First-principles data

compound, space group, functional, magnetic moment per atom [μB per atom]
VWCr₂, Fm-3m, r2SCAN meta-GGA, 0.17
Rb₃SrCr₂Cl₉, P-3m1, r2SCAN+U+rVV10, 0.53
AgCu2Cl6, P-1, r2SCAN+U+rVV10, 0.33
Ta2WSe2S4, P3m1, r2SCAN+rVV10, 0.14